DFT results

* GeNb3S6 (P63/mcm): r2SCAN meta-GGA spectral width of the indefinite-permittivity range 0.01 eV, mean imaginary part of the interband dielectric function from 800 to 2500 nm 2.0
* Ba2Mg2Ga intermetallic (C2/c): r2SCAN meta-GGA unscreened Drude plasma frequency ħω_p 1.94 eV, smallest eigenvalue of the unscreened plasma frequency tensor 1.44 eV, lowest bulk plasmon energy 8.95 eV, −Re(ε)/Im(ε) at a wavelength of 633 nm 0.17, solar energy absorption of an opaque layer 43 %, daylight transmittance of a 10 nm film 29 %
* C14H30N8O4Pt (P-1): r²SCAN+rVV10 modulus of rigidity 8.2 GPa, elastic modulus 21.3 GPa, Poisson's ratio ν 0.30, calculated density 2.10 g/cm3, bulk modulus 17.0 GPa, universal anisotropy index A^U 3.8
* lithium copper fluoride (Li2CuF6) (Pnnm): r²SCAN shifted to the HSE06 gap theoretical offset of the absorption onset above the band gap 0.08 eV, absorption threshold for vertical transitions at α = 10 μm⁻¹ 3.05 eV, direct-transition absorption coefficient α(589 nm) 0.00 per μm, ideal solar cell efficiency for a 0.5 μm thick absorber with direct absorption only 7.5 %
* Pd12ZnBi3 (P4/mmm): r2SCAN meta-GGA theoretical band-gap energy 0.00 eV
* MgZn11Ga intermetallic (C2/m): r2SCAN meta-GGA ωp 6.50 eV, Fermi-surface rms average of vF 10.0 ×10⁵ m/s, λ × ρ0 12.3 ×10⁻¹⁶ Ω m², minimum unscreened plasma frequency 6.10 eV, Drude plasma energy (maximum over directions) 7.20 eV, ρλ product along the best axis 10.8 ×10⁻¹⁶ Ω m²
* LaMgCu2Zn intermetallic (I-4m2): r2SCAN meta-GGA nearest-neighbour Cu–Cu distance 2.52 Å, NN Cu–Zn separation 2.65 Å, NN Mg–Cu separation 2.65 Å, NN La–Cu separation 3.12 Å
* silver tin telluride (Ag2Sn2Te3) (P21/c): r²SCAN+rVV10 modulus of rigidity 10.5 GPa, elastic modulus 28.6 GPa, Poisson's ratio ν 0.37, calculated density 6.85 g/cm3, bulk modulus 32.3 GPa, universal anisotropy index A^U 3.1
* yttrium rhodium silicide (YRhSi2) (Cmcm): r2SCAN meta-GGA modulus of rigidity 42.2 GPa, elastic modulus 114 GPa, Poisson's ratio ν 0.36, calculated density 5.83 g/cm3, bulk modulus 131 GPa, universal anisotropy index A^U 0.32
* Sc4IrBi2 intermetallic (I4/mcm): r2SCAN meta-GGA ωp 1.14 eV, Fermi-surface rms average of vF 1.92 ×10⁵ m/s, λ × ρ0 80.0 ×10⁻¹⁶ Ω m², minimum unscreened plasma frequency 1.09 eV, Drude plasma energy (maximum over directions) 1.23 eV, ρλ product along the best axis 63.7 ×10⁻¹⁶ Ω m²
* LaY6In (P4/mmm): r2SCAN meta-GGA magnitude of CQ(In) 65.9 MHz, position of the highest-frequency peak in the indium NQR spectrum 11.0 MHz
* AgGa2Al5 intermetallic (I4/mmm): r2SCAN meta-GGA n(Ag 4d) per atom summed over filled states 9.7, centre of gravity of the occupied Ag 4d states with respect to the Fermi energy -5.99 eV, n(Ga 4s) per atom summed over filled states 1.1, centre of gravity of the occupied Ga 4s states with respect to the Fermi energy -6.12 eV, n(Ga 4p) per atom summed over filled states 2.2, centre of gravity of the occupied Ga 4p states with respect to the Fermi energy -4.36 eV
* zirconium rhodium phosphide (Zr3Rh4P4) (Immm): r2SCAN meta-GGA N_4d(EF) of Zr in states/(eV·Zr atom) 0.56, N_4d(EF) of Rh in states/(eV·Rh atom) 0.46, N_3p(EF) of P in states/(eV·P atom) 0.18
* La2MnN3 (Immm): r²SCAN with spin–orbit coupling MAE density 1.03 MJ/m³, MAE 0.59 meV per magnetic atom
* yttrium iridium boride (YIrB4) (I4/mmm): r2SCAN meta-GGA product of resistivity and electron mean free path along the least favourable axis 43.8 ×10⁻¹⁶ Ω m²
* SrIr (Cmcm): r2SCAN meta-GGA N_4d(EF) of Sr in states/(eV·Sr atom) 0.23, N_5d(EF) of Ir in states/(eV·Ir atom) 0.45
* Rb4Ce3SbSe8 (R-3m): r²SCAN+rVV10 avg. Bader charge (Rb) 0.79 e, avg. Bader charge (Ce) 1.81 e, avg. Bader charge (Sb) 1.09 e, avg. Bader charge (Se) -1.21 e
* CaRuPdSi2 (I-4m2): r2SCAN meta-GGA unscreened Drude plasma frequency ħω_p 4.36 eV, smallest eigenvalue of the unscreened plasma frequency tensor 4.07 eV, lowest bulk plasmon energy 14.60 eV, −Re(ε)/Im(ε) at a wavelength of 633 nm 0.20, solar energy absorption of an opaque layer 45 %, daylight transmittance of a 10 nm film 32 %
* C7H7NO3 (P-1): r²SCAN+rVV10 valence-band separation Ev1 − Ev2 0.37 eV
* Ca3MnGa3Ge2 (P-62m): r2SCAN meta-GGA Vzz(Ge) -15.3 ×10²¹ V/m², electric field gradient asymmetry η at the germanium nucleus 0.05, magnitude of CQ(Ge) 72.6 MHz, position of the highest-frequency peak in the germanium NQR spectrum 12.1 MHz
* yttrium scandium nitride (YSc2N) (R-3m): r2SCAN meta-GGA NN Sc–N separation 2.25 Å, nearest-neighbour Y–Y distance 3.29 Å
* hafnium titanium oxide (HfTi3O8) (P-1): r2SCAN meta-GGA C44 56.9 GPa, C55 105 GPa, C66 79.9 GPa, C14 35.2 GPa, C15 18.4 GPa, C16 41.1 GPa
* gadolinium nickel oxide (GdNi2O4) (Fd-3m): r²SCAN+U wavelength of the dip in reflectivity 490 nm, reflectance at the dip minimum 4 %
* Ti6Rh2N (P21/c): r2SCAN meta-GGA N_3d(EF) of Ti in states/(eV·Ti atom) 1.04, N_4d(EF) of Rh in states/(eV·Rh atom) 0.25, N_2p(EF) of N in states/(eV·N atom) 0.055